DFT results

With ωB97M-V//r²SCAN+rVV10 with a CCSD(T) cluster correction, we obtain for the etch step (*O)2SiF(OH) + H2O(g) → (*O)SiF(OH)2 + *OH (H2O breaking the Si-O back bond) on OH-terminated a-SiO2, 4.1 OH/nm² (four-coordinate silicon site, initial bond distances 1.59 Å to fluorine and 1.59, 1.61 and 1.63 Å to oxygen, 1.45 nm² cell) (remark: not checked against measurements; one patch of a glass that a learned potential made; one site of one small amorphous model; the reference surface relaxed to a lower form; the surface is metastable, as it has a lower form) an adsorption energy before reaction (negative if bound) of -0.75 eV and a reaction energy (from the separated reactants to the product) of -0.08 eV.

Calculations on interstitial O in InGaZnO4 (space group P2/m) (Ga and Zn ordered in rows, charge -1, spin 1/2, about Cs symmetry, nucleus: O with 1 Ga at 1.92 Å, 2 Zn at 1.95 to 1.96 Å and 1 O at 2.08 Å, part of the defect and with the most spin) with DD-PBE0 on HSE06 geometries (remark: this charge is never the stable one; the state is in doubt) yield an isotropic ¹⁷O hyperfine coupling a of -60.8 MHz, an axial ¹⁷O hyperfine coupling b (A∥ = a + 2b) of -81.6 MHz, a quadrupole coupling eQVzz/h of ¹⁷O of -6.95 MHz and a net spin on the atom (in its Voronoi cell) of 0.500 electrons.

With r²SCAN+rVV10, we obtain for a coherent epitaxial Co film on Al(100) (remark: this method missed its lab check on wetting; the reference is hcp Co, though this method puts fcc lower) an energy per atom to add monolayer 1 from the unstrained bulk metal (negative if it wets) of 0.47 eV, an energy per atom to add monolayer 2 from the unstrained bulk metal of 0.02 eV, an energy per atom to add monolayer 3 from the unstrained bulk metal of -0.09 eV and a change in surface energy from the first monolayer, against the bulk metal of 0.96 J/m².

With r²SCAN+rVV10, we obtain for NH3 adsorbed on hydroxylated anatase TiO2(001) with 4.7 × 10¹⁴ terminal OH per cm² (coverage 0.78 × 10¹⁴ cm⁻², molecular state) (remark: not checked against measurements; the real surface's reconstruction is left out; at best metastable, as a reacted form is lower in r2SCAN+rVV10) an adsorption energy (negative if bound) of -0.87 eV.

With B2GP-PLYP-D3(BJ)//ωB97X-D3(BJ), we obtain for the gas-phase dissociative electron attachment e⁻ + SiH2(NsBu2) → SiH(NsBu2) + H⁻ (remark: not checked against measurements) a thermochemical threshold energy at 0 K of 1.61 eV.

With PBE0-D3(BJ)//ωB97X-D3(BJ), we obtain for the gas-phase dissociation CH2tBu → tBu + CH2 (parent molecule: neopentyl radical) (remark: not checked against measurements) a bond dissociation energy at 0 K of 3.90 eV.

With ωB97X-D3(BJ), we obtain for gaseous TaF3Cl2 (name: dichlorotrifluorotantalum) a zero-point energy of 0.255 eV, a lowest harmonic wavenumber of 84 cm-1 and a highest harmonic wavenumber of 718 cm-1.

With PBE0-D3(BJ)//ωB97X-D3(BJ), we obtain for the gas-phase dissociative electron attachment e⁻ + LaMe2(OH) → LaMe2⁻ + OH (remark: not checked against measurements) a thermochemical threshold energy at 0 K of 4.41 eV.